## ordered AgIn0.5Al0.5Te2 [I-4, tetragonal]
r²SCAN+rVV10 results
nearest neighbours (Al–Te): 2.63 Å
nearest neighbours (Ag–Te): 2.77 Å
nearest neighbours (In–Te): 2.80 Å

## Sr3Co(CN)3 [P63/m], N vacancy
r²SCAN with HSE06 band edges results
unpaired electrons (charge +1): 0.00
unpaired electrons (charge 0): 1
unpaired electrons (charge -2): 1

## perovskite YGaO3 [Pnma], Y vacancy
r²SCAN with HSE06 band edges results
unpaired electrons (charge +3): 0.00
unpaired electrons (charge +1): 0.00
unpaired electrons (charge -2): 1
unpaired electrons (charge -3): 0.00

## chalcopyrite SnZnP2, Zn-on-Sn antisite
r²SCAN with HSE06 band edges results
remark: further charges may be stable
unpaired electrons (charge -1): 1
unpaired electrons (charge -2): 0.00